DFT results

## near-interface H interstitial at SiO2 on GaN(1-100), 2.1 Å from interface 1 in a-SiO2, bonded to 1 O for q = +1 and to 1 Ga for q = -1
HISS results
remark: one site in one model; a metastable level in HSE06; the H stays a proton, with its electrons on the stack's own atoms; its depth differs with its charge; the same calculation in HSE06 missed its lab check
(0/-1) charge transition level above the VBM of GaN: 3.77 eV

## Ga DB (N_3 back-bonds) with added S, Si3N4 on polar GaN, near-interface, in the GaN, 0.6 Å away from interface 1 with Si3N4, gallium face (0001)
HISS results
remark: one site in one model; a metastable level in HSE06; a lower structure may be missing; the passivant also bonds to other atoms; the same calculation in HSE06 missed its lab check
(0/-1) charge transition level above the VBM of GaN: 1.89 eV

## O-vacancy–2H complex near the interface of an Al2O3 overlayer on GaN(0001), 1.1 Å into amorphous Al2O3 from interface 1 (Ga face, (0001), of GaN)
TASK results
remark: one site in one model; the same calculation in HSE06 missed its lab check
(+2/0) charge transition level above the VBM of GaN: 1.81 eV

## V_O near the Al2SiO5/GaN(0001) interface, 5.0 Å into a-Al2SiO5 from interface 1, Ga-face GaN(0001)/a-Al2SiO5, site bonded to 2 Al and 1 Si
r²SCAN results
remark: one site in one model; a metastable level in HSE06; the same calculation in HSE06 missed its lab check
(+1/0) charge transition level above the VBM of GaN: 1.57 eV

## near-interface V_N in a pseudomorphic Al0.25Ga0.75N/GaN(0001) heterostructure, 1.6 Å into the Al0.25Ga0.75N from interface 2, the N face, (000-1), of GaN against Al0.25Ga0.75N
HSE06 results
remark: one site in one model; one charge is only metastable; this method missed its lab check
(0/-1) charge transition level above the VBM of GaN: 3.28 eV

## an N vacancy near the interface of HfO2 on GaN(0001), 1.5 Å into the GaN from interface 1, the Ga face, (0001), of GaN against HfO2
r²SCAN results
remark: one site in one model; one charge is only metastable; the defect moves or rebonds away from this site; includes a wider rearrangement of the stack; the same calculation in HSE06 missed its lab check
(+1/0) charge transition level above the VBM of GaN: 4.08 eV
(+1/-1) charge transition level above the VBM of GaN: 3.07 eV

## near-interface V_Al in a pseudomorphic Al0.5Ga0.5N/GaN(0001) heterostructure, Al0.5Ga0.5N side, 4.1 Å from interface 1, adjacent GaN (0001) with Ga polarity, 4 N bonded site
r²SCAN results
remark: one site in one model; one charge is only metastable; the defect moves or rebonds away from this site; a broken-symmetry spin state; the same calculation in HSE06 missed its lab check
(+2/+1) charge transition level above the VBM of GaN: -0.20 eV